transition-state theory on r2SCAN+rVV10 with PBEsol's prefactor gives a tantalum adatom on molybdenum (100) (remark: this method missed its lab check on barriers; the slab's magnetism may be an artefact; the prefactor is assumed, and may be tenfold off) a site-exchange rate per path with a top-layer atom, 25 °C of 5.7e-14 s⁻¹, a site-exchange rate per path with a top-layer atom, 100 °C of 8.3e-09 s⁻¹, a site-exchange rate per path with a top-layer atom, 250 °C of 0.0064 s⁻¹ and a site-exchange rate per path with a top-layer atom, 400 °C of 12 s⁻¹.

transition-state theory on RPBE predicts that a single Al adatom on Ni(100) (remark: the same calculation in r2SCAN+rVV10 missed its lab check on barriers; the prefactor is assumed, and may be tenfold off) has a site-exchange rate per path with a top-layer atom, 25 °C of 0.0048 s⁻¹, a site-exchange rate per path with a top-layer atom, 100 °C of 5.4 s⁻¹, a site-exchange rate per path with a top-layer atom, 250 °C of 16000 s⁻¹ and a site-exchange rate per path with a top-layer atom, 400 °C of 1.4e+06 s⁻¹.

transition-state theory on r2SCAN+rVV10 predicts that a single Ag adatom on Al(110) (remark: this method missed its lab check on barriers; the prefactor is assumed, and may be tenfold off) has a site-exchange rate per path with a top-layer atom, 25 °C of 890000 s⁻¹, a site-exchange rate per path with a top-layer atom, 100 °C of 1.7e+07 s⁻¹, a site-exchange rate per path with a top-layer atom, 250 °C of 5.2e+08 s⁻¹ and a site-exchange rate per path with a top-layer atom, 400 °C of 3.4e+09 s⁻¹.